First-principles data

PtAl (P213), free-standing 1.22 nm thick (100) film, 10 atomic layers, both faces Al/Pt-terminated and cut 0.92 Å above the next Al/Pt layer, with 4.2 F atoms/nm² adsorbed in an ordered layer on the top face, 300 K, current along the less conductive in-plane <100> axis by DFT-r2SCAN (remark: not checked against measurements) → ballistic conductance per unit width 4.21 G₀/nm, ballistic conductance per unit cross-sectional area 0.267 ×10¹⁵ S/m², conductance per unit cross section relative to bulk in the ballistic limit 1.32, CRTA conductivity divided by the bulk value at identical τ 1.08, ballistic conductance normalized to the clean-film value in the same crystallographic direction 0.842
Au (gold) (No. 225), freestanding (111) thin film (t = 0.71 nm), slab of 3 atomic layers, ordered H adlayer (6.8 atoms/nm²) on the top surface, 300 K, transport along [1-21] by RPBE on rescaled r2SCAN geometries (remark: not checked against measurements) → ballistic conductance per unit width at E − E_F = -0.2 eV 6.62 G₀/nm, ballistic conductance per unit width at E − E_F = -0.1 eV 7.01 G₀/nm, ballistic conductance per unit width at E − E_F = +0.1 eV 5.89 G₀/nm, ballistic conductance per unit width at E − E_F = +0.2 eV 5.89 G₀/nm
Pt2Si (diplatinum silicide) (No. 139), freestanding (001) thin film (t = 0.7 nm), 5 atomic planes, both outermost planes Si, [010] transport at 300 K by PBEsol + non-self-consistent spin-orbit coupling on rescaled r2SCAN geometries (remark: not checked against measurements) → ballistic conductance per unit width 5.41 G₀/nm, ballistic conductance per unit cross-sectional area 0.605 ×10¹⁵ S/m², conductance per unit cross section relative to bulk in the ballistic limit 1.26, CRTA conductivity divided by the bulk value at identical τ 0.714
Nb3Al (triniobium aluminide) (No. 223), freestanding (100) thin film (t = 0.72 nm), 5 atomic layers thick, Al/Nb-terminated on both sides, at 300 K, current parallel to the better-conducting in-plane <100> axis by PBEsol + non-self-consistent spin-orbit coupling on rescaled r2SCAN geometries (remark: not checked against measurements; functionals differ widely on its moments) → ballistic conductance per unit width at E − E_F = -0.2 eV 6.88 G₀/nm, ballistic conductance per unit width at E − E_F = -0.1 eV 6.96 G₀/nm, ballistic conductance per unit width at E − E_F = +0.1 eV 3.59 G₀/nm, ballistic conductance per unit width at E − E_F = +0.2 eV 2.99 G₀/nm
NbAs (niobium arsenide) (No. 109), freestanding (001) thin film (t = 4.12 nm), asymmetric slab of 28 atomic layers, Nb-terminated top surface, T = 300 K, transport along the lower-conductivity in-plane <100> direction by PBEsol on rescaled r2SCAN geometries (remark: not checked against measurements) → ballistic conductance per unit width 9.99 G₀/nm, ballistic conductance per unit cross-sectional area 0.189 ×10¹⁵ S/m², conductance per unit cross section relative to bulk in the ballistic limit 3.48, CRTA conductivity divided by the bulk value at identical τ 2.71, percentage of ballistic conductance carried by majority-spin electrons 50 %
TaP (tantalum phosphide) (No. 109), freestanding (001) thin film (t = 0.57 nm), asymmetric slab of 4 atomic layers, ordered Cl adlayer (9 atoms/nm²) on the Ta-terminated top surface, 300 K, transport along the lower-conductivity in-plane <100> direction by RPBE on rescaled r2SCAN geometries (remark: not checked against measurements) → ballistic conductance per unit width at E − E_F = -0.2 eV 3.73 G₀/nm, ballistic conductance per unit width at E − E_F = -0.1 eV 3.11 G₀/nm, ballistic conductance per unit width at E − E_F = +0.1 eV 2.62 G₀/nm, ballistic conductance per unit width at E − E_F = +0.2 eV 2.34 G₀/nm
OsSi (Pm-3m), free-standing 1.03 nm thick (100) film, 7 atomic layers, both faces Si-terminated, 300 K, current along [011] by RPBE on rescaled r2SCAN geometries (remark: not checked against measurements; functionals differ widely on its moments) → ballistic conductance per unit width at E − E_F = -0.2 eV 10.2 G₀/nm, ballistic conductance per unit width at E − E_F = -0.1 eV 10.8 G₀/nm, ballistic conductance per unit width at E − E_F = +0.1 eV 11.6 G₀/nm, ballistic conductance per unit width at E − E_F = +0.2 eV 10.3 G₀/nm
HfN (hafnium nitride) (No. 225), freestanding (100) thin film (t = 1.8 nm), number of atomic layers: 8, T: 300 K, transport axis: [011] by PBEsol on rescaled r2SCAN geometries (remark: not checked against measurements) → ballistic conductance per unit width at E − E_F = -0.2 eV 23.0 G₀/nm, ballistic conductance per unit width at E − E_F = -0.1 eV 22.9 G₀/nm, ballistic conductance per unit width at E − E_F = +0.1 eV 23.1 G₀/nm, ballistic conductance per unit width at E − E_F = +0.2 eV 23.7 G₀/nm
Mo3Si (trimolybdenum silicide) (No. 223), freestanding (110) thin film (t = 1.12 nm), 13 atomic planes, both outermost planes Si, [1-10] transport at 300 K by PBEsol on rescaled r2SCAN geometries (remark: not checked against measurements) → ballistic conductance per unit width 6.60 G₀/nm, ballistic conductance per unit cross-sectional area 0.458 ×10¹⁵ S/m², conductance per unit cross section relative to bulk in the ballistic limit 0.594, CRTA conductivity divided by the bulk value at identical τ 0.330
Pd2Al3 (No. 164), freestanding (10-10) thin film (t = 1.9 nm), 16 atomic planes, both outermost planes Al, [0001] transport at 300 K by PBEsol + non-self-consistent spin-orbit coupling on rescaled r2SCAN geometries (remark: not checked against measurements) → ballistic conductance per unit width 8.44 G₀/nm, ballistic conductance per unit cross-sectional area 0.345 ×10¹⁵ S/m², conductance per unit cross section relative to bulk in the ballistic limit 0.768, CRTA conductivity divided by the bulk value at identical τ 0.699
TiAl (P4/mmm), free-standing 2.31 nm thick (111) film, indices of the four-atom cell, 10 atomic layers, 300 K, current along [1-10] by RPBE on rescaled r2SCAN geometries (remark: not checked against measurements; a lower magnetic state may have been missed; functionals differ widely on its moments) → ballistic conductance per unit width 15.9 G₀/nm, ballistic conductance per unit cross-sectional area 0.526 ×10¹⁵ S/m², conductance per unit cross section relative to bulk in the ballistic limit 0.625, CRTA conductivity divided by the bulk value at identical τ 0.455, percentage of ballistic conductance carried by majority-spin electrons 51 %
MoP (molybdenum phosphide) (No. 187), freestanding (11-20) thin film (t = 1.13 nm), slab of 7 atomic layers, ordered O adlayer (5.6 atoms/nm²) on the top surface, 300 K, transport along [1-100] by PBEsol on rescaled r2SCAN geometries (remark: not checked against measurements; functionals differ widely on its moments) → ballistic conductance per unit width 3.57 G₀/nm, ballistic conductance per unit cross-sectional area 0.246 ×10¹⁵ S/m², conductance per unit cross section relative to bulk in the ballistic limit 0.397, CRTA conductivity divided by the bulk value at identical τ 0.153